We ran r²SCAN+D3(BJ)-ATM on K2ThSnSeS3 (#6) (remark: doubtful) and found that its directionally averaged hole effective mass (harmonic mean) is 0.610 m0.
When CaSiF6 (#225) is calculated with AM05 (remark: doubtful), the directionally averaged hole effective mass (harmonic mean) is 4.860 m0.
When Pb2CdSnSe4 (R3m) is calculated with AM05, the directionally averaged hole effective mass (harmonic mean) is 0.189 m0.
We ran MS0 on Sr2SiO4 (#70) (remark: doubtful) and found that its directionally averaged hole effective mass (harmonic mean) is 2.301 m0.